LaScAg2F8 in No. 139 by MS1 -> formation enthalpy -2.97 eV/atom